DFT results

When Cs3La3CeS8 (space group R-3m) is calculated with r2SCAN+rVV10 shifted to the HSE06 gap, the long-wavelength index of refraction is 2.10, the high-frequency dielectric constant is 4.42, the refractive index at a wavelength of 589 nm is 2.23, the birefringence Δn at long wavelengths is 0.139, the refractive-index anisotropy at 589 nm is 0.196 and the direct absorption onset at α = 1 μm⁻¹ is 2.75 eV.
We ran r2SCAN meta-GGA on LaNiIO6 (space group P312) and found that its electron effective mass for density of states calculations is 0.93 m_0, its effective density of states in the conduction band at room temperature is 2.2e+19 cm^-3, its gap to the next-higher conduction band in the same spin channel is 0.35 eV, its hole effective mass m_h* is 11 m_0, its density of states effective mass of holes is 10 m_0 and its N_v at room temperature is 8.3e+20 cm^-3.
We ran r2SCAN+U on Ca2TaWO6 (space group P2_1/c, no. 14) and found that its average electron effective mass is 2.40 m_0.
We ran HSE06 hybrid DFT on RbCuPaTe3 (space group Cmcm) and found that its calculated E_g is 1.80 eV.